Crystal & Space group & Case & Theory & Remark & Result \\
\hline
monoclinic HfO$_2$ & - & Ti$_{Hf}$-O$_{i}$ complex, net charge +2 e & r2SCAN meta-GGA & - & q$_{Bader}$(O) for one atom 1.1 Å from the defect center -0.14 e; mean Bader charge per atom for 2 O atoms lying 1.5 Å from the defect center -0.67 e; q$_{Bader}$(O) for one atom 2.1 Å from the defect center -1.29 e; q$_{Bader}$(O) for one atom 2.3 Å from the defect center -1.31 e; q$_{Bader}$(O) for one atom 2.4 Å from the defect center -1.24 e; q$_{Bader}$(O) for one atom 2.8 Å from the defect center -1.28 e \\
alpha-quartz SiO2 & P3221 & F on O's site next to a vacancy of O, charge +1 & r2SCAN meta-GGA & - & q$_{Bader}$(O) for one atom 2.9 Å from the defect center -1.61 e; q$_{Bader}$(O) for one atom 3.1 Å from the defect center -1.62 e; q$_{Bader}$(O) for one atom 3.2 Å from the defect center -1.60 e; q$_{Bader}$(O) for one atom 3.4 Å from the defect center -1.60 e; q$_{Bader}$(O) for one atom 3.6 Å from the defect center -1.62 e; q$_{Bader}$(Si) for one atom 3.6 Å from the defect center 3.24 e \\
a-Al$_2$O$_3$ functionalized with OH at 7.2 groups/nm² & - & surface O atom (bonded to H and 2 Al; donating an H bond to O; 2.5 Å below the adsorbate-free surface's top heavy atom) beside intact adsorbed Al(NMe2)3, at a coverage of 0.90/nm² & r2SCAN on r2SCAN+rVV10 geometries & one small patch, and a learned potential made the glass; the surface is metastable, as it has a lower form; at best metastable, as a reacted form is lower; a bond of the surface opens & ground-state Bader charge of O -1.57 e; final-state partial charge on O from Bader analysis, including the charge of the core hole -0.91 e \\